DFT (r2SCAN) predicts that BaAg2GeS2Te2 (C2) has an atomic volume of 28.5 Å³/atom.